Task: estimate the DD-r2SCAN result for Al on Si's site next to S on O's site in alpha-quartz SiO2 (P3221) (in its lowest form at each charge) (remark: not checked against measurements).
Answer: (0/+1) donor level above the valence band 3.28 eV, pressure coefficient of the energy separation from the VBM up to the (+1/0) level 144 meV/GPa and pressure derivative of the (+1/0) level depth below the conduction-band minimum -15 meV/GPa